{"compound": "lanthanum magnesium titanate", "space_group": "P2_1/m, monoclinic", "method": "hybrid DFT (HSE06)", "calculated lowest direct bandgap [eV]": 4.55}
{"compound": "Hg3As2O2F8", "space_group": "P-1, triclinic", "method": "r2SCAN+rVV10", "mass per unit volume [g/cm^3]": 7.10, "E_compound − E_competing phases [meV/atom]": 17, "cohesive energy [eV atom⁻¹]": 3.17}